formula & system & functional & remark & result \\
\hline
the reaction CH3C(C)C(CH2)O* + O* → CH3C(C)C(CH)O* + OH* on Ru(0001) & - & rev-vdW-DF2 & - & C-H distance in the transition state (breaking bond) 1.51 Å; H-O distance in the transition state (forming bond) 1.14 Å; magnitude of the transition state's imaginary frequency (rigid slab) 1092 cm-1; net Bader charge on the adsorbate in the transition state -1.64 e; zero-point correction to the forward barrier -0.18 eV \\
the reaction CH3NCH* → CH2NCH* + H* on N-terminated ε-TaN(10-11) & - & rev-vdW-DF2 & - & C-H distance in the transition state (breaking bond) 1.44 Å; magnitude of the transition state's imaginary frequency (rigid slab) 1317 cm-1; net Bader charge on the adsorbate in the transition state -1.14 e; zero-point correction to the forward barrier -0.14 eV \\
elementary step cyclo[C(CHCH)CHCHCHCH]* + O* -> cyclo[C(CHCH)CCHCHCH]* + OH* on the Ir(211) surface & - & rev-vdW-DF2 & - & C-H distance in the transition state (breaking bond) 1.71 Å; H-O distance in the transition state (forming bond) 1.12 Å; magnitude of the transition state's imaginary frequency (rigid slab) 457 cm-1; net Bader charge on the adsorbate in the transition state -1.05 e; zero-point correction to the forward barrier -0.17 eV \\
cyclo[CH(O)CH$_2$CHCHCHCH$_2$CH$_2$CH]* → cyclo[CH(O)CH$_2$CHCHCHCHCH$_2$CH]* + H* on Cu(111) & - & rev-vdW-DF2 & - & C-H distance in the transition state (breaking bond) 1.58 Å; magnitude of the transition state's imaginary frequency (rigid slab) 997 cm-1; net Bader charge on the adsorbate in the transition state -1.05 e; zero-point correction to the forward barrier -0.16 eV \\
reaction Co(iPr-amd)2* → Co(CH3CH(CH2)NC(CH3)NCH(CH3)CH3)(iPr-amd)* + H* on Al/Co-terminated CoAl(110) & iPr-amd: N,N'-diisopropylacetamidinate & rev-vdW-DF2 & - & C-H distance in the transition state (breaking bond) 1.48 Å; magnitude of the transition state's imaginary frequency (rigid slab) 933 cm-1; net Bader charge on the adsorbate in the transition state -1.30 e; zero-point correction to the forward barrier -0.06 eV \\
dissociation of adsorbed CCHCHCCHO into adsorbed CCHCHCCO and H on Rh(211) & - & rev-vdW-DF2 & - & C-H distance in the transition state (breaking bond) 1.54 Å; magnitude of the transition state's imaginary frequency (rigid slab) 744 cm-1; net Bader charge on the adsorbate in the transition state -1.01 e; zero-point correction to the forward barrier -0.19 eV \\
decomposition CH$_3$NH$_2$* → CH$_2$NH$_2$* + H* over Si-terminated IrSi(011), indexed with b < a < c & - & rev-vdW-DF2 & - & C-H distance in the transition state (breaking bond) 1.48 Å; magnitude of the transition state's imaginary frequency (rigid slab) 975 cm-1; net Bader charge on the adsorbate in the transition state -0.08 e; zero-point correction to the forward barrier -0.17 eV \\
H transfer from Mo(acac)2* to the Mo(110) surface to give Mo(CH$_3$C(O)CC(CH$_3$)O)(acac)* + H* & acac: acetylacetonate & rev-vdW-DF2 & - & C-H distance in the transition state (breaking bond) 1.55 Å; magnitude of the transition state's imaginary frequency (rigid slab) 1107 cm-1; net Bader charge on the adsorbate in the transition state -2.26 e; zero-point correction to the forward barrier -0.14 eV \\
dissociation of adsorbed HCN into adsorbed CN and H on Ni(111) & - & rev-vdW-DF2 & - & C-H distance in the transition state (breaking bond) 1.66 Å; magnitude of the transition state's imaginary frequency (rigid slab) 838 cm-1; net Bader charge on the adsorbate in the transition state -0.75 e; zero-point correction to the forward barrier -0.16 eV \\
reaction C6H6* → cyclo[CCHCHCHCHCH]* + H* on Si-terminated tetragonal MoSi2(112) precovered with 16.9 Si per nm² & 1.24 nm² cell & rev-vdW-DF2 & the layer has a lower arrangement that the search missed; the surface itself rearranges; counts from the reactant's rearranged layer; the top may be too high, as its layer is in a higher form than the reactant's & C-H distance in the transition state (breaking bond) 1.81 Å; magnitude of the transition state's imaginary frequency (rigid slab) 789 cm-1; net Bader charge on the adsorbate in the transition state -2.83 e; zero-point correction to the forward barrier -0.19 eV \\
reaction Ni(iPr-amd)2* → Ni(CH3CH(CH2)NC(CH3)NCH(CH3)CH3)(iPr-amd)* + H* on Al/Ni-terminated NiAl(110) precovered with 7.3 CH3 per nm² & 1.64 nm² cell, iPr-amd: N,N'-diisopropylacetamidinate & rev-vdW-DF2 & - & C-H distance in the transition state (breaking bond) 1.69 Å; magnitude of the transition state's imaginary frequency (rigid slab) 916 cm-1; net Bader charge on the adsorbate in the transition state -0.20 e; zero-point correction to the forward barrier -0.18 eV \\
CH$_3$O_ad → HCHO_ad + H_ad on Al-terminated γ-TiAl (110) & - & rev-vdW-DF2 & - & C-H distance in the transition state (breaking bond) 1.47 Å; magnitude of the transition state's imaginary frequency (rigid slab) 1133 cm-1; net Bader charge on the adsorbate in the transition state -1.55 e; zero-point correction to the forward barrier -0.15 eV \\
surface dissociation step CH$_3$CCH* + * → CH$_2$CCH* + H* on Al/Ir-terminated IrAl(110) & - & rev-vdW-DF2 & - & C-H distance in the transition state (breaking bond) 1.58 Å; magnitude of the transition state's imaginary frequency (rigid slab) 786 cm-1; net Bader charge on the adsorbate in the transition state -0.85 e; zero-point correction to the forward barrier -0.14 eV \\
surface dissociation step CH$_3$NC(CH$_3$)NCH* + * → CH$_3$NC(CH$_3$)NC* + H* on Al/Rh-terminated RhAl(110) & - & rev-vdW-DF2 & - & C-H distance in the transition state (breaking bond) 1.47 Å; magnitude of the transition state's imaginary frequency (rigid slab) 583 cm-1; net Bader charge on the adsorbate in the transition state -0.83 e; zero-point correction to the forward barrier -0.15 eV \\
dissociation of adsorbed CH$_2$CH into CH$_2$C* and H* on Si-terminated TaSi$_2$(10-12) & - & rev-vdW-DF2 & - & C-H distance in the transition state (breaking bond) 1.54 Å; magnitude of the transition state's imaginary frequency (rigid slab) 1004 cm-1; net Bader charge on the adsorbate in the transition state -1.49 e; zero-point correction to the forward barrier -0.14 eV \\
the reaction CH4* → CH3* + H* on Mo/N-terminated β-Mo2N(001) & - & rev-vdW-DF2 & - & C-H distance in the transition state (breaking bond) 1.53 Å; magnitude of the transition state's imaginary frequency (rigid slab) 1051 cm-1; net Bader charge on the adsorbate in the transition state -0.36 e; zero-point correction to the forward barrier -0.12 eV \\
surface dissociation step CH$_3$CHCHC* + * → CH$_2$CHCHC* + H* on Co/Si-terminated CoSi(100) & - & rev-vdW-DF2 & - & C-H distance in the transition state (breaking bond) 1.78 Å; magnitude of the transition state's imaginary frequency (rigid slab) 286 cm-1; net Bader charge on the adsorbate in the transition state -1.64 e; zero-point correction to the forward barrier -0.13 eV \\
the reaction CHNH2* → CNH2* + H* on Co(0001) & - & rev-vdW-DF2 & the program warned about an electronic state & C-H distance in the transition state (breaking bond) 1.43 Å; magnitude of the transition state's imaginary frequency (rigid slab) 532 cm-1; net Bader charge on the adsorbate in the transition state -0.29 e; zero-point correction to the forward barrier -0.13 eV \\
dissociation of adsorbed CH$_3$C(CH$_2$)CH$_3$ into adsorbed CH$_3$C(CH)CH$_3$ and H on W(110) & - & rev-vdW-DF2 & - & C-H distance in the transition state (breaking bond) 1.71 Å; magnitude of the transition state's imaginary frequency (rigid slab) 743 cm-1; net Bader charge on the adsorbate in the transition state -0.94 e; zero-point correction to the forward barrier -0.14 eV \\
dissociation of adsorbed CH$_3$C(CH$_2$)OH into CH$_3$C(CH)OH* and H* on Si-terminated CoSi$_2$(111) & - & rev-vdW-DF2 & - & C-H distance in the transition state (breaking bond) 1.54 Å; magnitude of the transition state's imaginary frequency (rigid slab) 728 cm-1; net Bader charge on the adsorbate in the transition state -0.37 e; zero-point correction to the forward barrier -0.14 eV \\
surface dissociation step C$_2$H$_5$* + * → C$_2$H$_4$* + H* on Al/Sc-terminated Al$_3$Sc(111) & - & rev-vdW-DF2 & - & C-H distance in the transition state (breaking bond) 1.54 Å; magnitude of the transition state's imaginary frequency (rigid slab) 830 cm-1; net Bader charge on the adsorbate in the transition state -0.69 e; zero-point correction to the forward barrier -0.15 eV \\
CH$_3$CHCHC* decomposition to CH$_2$CHCHC* + H* on the Si termination of C49-TiSi$_2$(021) in the a < c < b cell setting & - & rev-vdW-DF2 & - & C-H distance in the transition state (breaking bond) 1.51 Å; magnitude of the transition state's imaginary frequency (rigid slab) 1153 cm-1; net Bader charge on the adsorbate in the transition state -2.10 e; zero-point correction to the forward barrier -0.18 eV \\
CH$_3$CH* ⟶ CH$_2$CH* + H* at the Ni-terminated (100) facet of δ-phase Ni$_2$Si (lattice constants b < a < c) & - & rev-vdW-DF2 & - & C-H distance in the transition state (breaking bond) 1.66 Å; magnitude of the transition state's imaginary frequency (rigid slab) 754 cm-1; net Bader charge on the adsorbate in the transition state -0.80 e; zero-point correction to the forward barrier -0.12 eV \\
the reaction cyclo[C(CH3)CH2CH2CHCH]* → MeCpH* + H* on Sc/Si-terminated ScSi(010) (axes c < a < b) & MeCpH: 1-methylcyclopentadiene & rev-vdW-DF2 & the barrier may be too low, as DFT didn't follow the whole path & C-H distance in the transition state (breaking bond) 1.83 Å; magnitude of the transition state's imaginary frequency (rigid slab) 597 cm-1; net Bader charge on the adsorbate in the transition state -1.25 e; zero-point correction to the forward barrier -0.19 eV \\